Simulation summary

| compound | symmetry | system | functional | remark | result |
|---|---|---|---|---|---|
| CuAu-I ordered InGaAs2 | P-4m2 | Te on As's site next to a vacancy of In, In and Ga in alternate (001) planes (the real alloy is mostly random), charge -2 | r²SCAN | such values missed their lab check, which had only other elements; one k-point can split like atoms by about 0.3 eV | ΔE<sub>B</sub>(Ga 2p) relative to the perfect crystal (initial state, mean of 2 atoms 3.3 Å from the defect centre) -0.24 eV; In 3d binding energy shift relative to defect-free bulk in the initial-state approximation (single atom 3.4 Å from the defect centre) -0.23 eV; ΔE<sub>B</sub>(In 3d) relative to the perfect crystal (initial state, mean of 2 atoms 4.2 Å from the defect centre) -0.48 eV; ΔE<sub>B</sub>(Ga 2p) relative to the perfect crystal (initial state, mean of 2 atoms 4.2 Å from the defect centre) -0.54 eV; ΔE<sub>B</sub>(Ga 2p) relative to the perfect crystal (initial state, mean of 2 atoms 4.3 Å from the defect centre) -0.55 eV; In 3d binding energy shift relative to defect-free bulk in the initial-state approximation (single atom 4.9 Å from the defect centre) -0.53 eV |
| wurtzite gallium(III) nitride | - | (Li<sub>Ga</sub> + In<sub>Ga</sub>) complex, net charge -2 e | r²SCAN | such values missed their lab check, which had only other elements | ΔE<sub>B</sub>(Ga 2p) relative to the perfect crystal (initial state, mean of 4 atoms 2.8 Å from the defect centre) -0.98 eV; ΔE<sub>B</sub>(Ga 2p) relative to the perfect crystal (initial state, mean of 2 atoms 3.5 Å from the defect centre) -0.93 eV; Ga 2p binding energy shift relative to defect-free bulk in the initial-state approximation (single atom 3.9 Å from the defect centre) -0.94 eV; ΔE<sub>B</sub>(Ga 2p) relative to the perfect crystal (initial state, mean of 2 atoms 4.1 Å from the defect centre) -0.91 eV; ΔE<sub>B</sub>(Ga 2p) relative to the perfect crystal (initial state, mean of 2 atoms 4.5 Å from the defect centre) -0.93 eV |
| zinc-blende GaAs | F-43m | As on Ga's site next to Ga on As's site, charge 0 | r²SCAN | such values missed their lab check, which had only other elements; one k-point can split like atoms by about 0.3 eV | Ga 2p binding energy shift relative to defect-free bulk in the initial-state approximation (single atom 1.2 Å from the defect centre) -1.36 eV; ΔE<sub>B</sub>(Ga 2p) relative to the perfect crystal (initial state, mean of 3 atoms 3.0 Å from the defect centre) -0.66 eV; ΔE<sub>B</sub>(Ga 2p) relative to the perfect crystal (initial state, mean of 5 atoms 4.2 Å from the defect centre) 0.13 eV |
| β-Ga2O3 | C2/m | Be on Ga's site next to S on O's site, charge +1, on the Ga site with 4 O at 1.84 to 1.87 Å and the O site with 3 Ga at 1.84 to 1.94 Å | r²SCAN | such values missed their lab check, which had only other elements | Ga 2p binding energy shift relative to defect-free bulk in the initial-state approximation (single atom 2.9 Å from the defect centre) 0.23 eV; initial-state Ga 2p core-level binding-energy shift relative to the perfect crystal (single atom 3.0 Å from the defect center, lower value of the 2 inequivalent sites at that distance) 0.53 eV; Ga 2p BE shift vs. defect-free bulk in the initial-state approximation (single atom 3.0 Å from the defect centre, higher-valued of 2 environments at this distance) 0.69 eV; Ga 2p binding energy shift relative to defect-free bulk in the initial-state approximation (single atom 3.1 Å from the defect centre) 0.18 eV; Ga 2p binding energy shift relative to defect-free bulk in the initial-state approximation (single atom 3.2 Å from the defect centre) 0.72 eV; Ga 2p binding energy shift relative to defect-free bulk in the initial-state approximation (single atom 3.9 Å from the defect centre) 0.75 eV |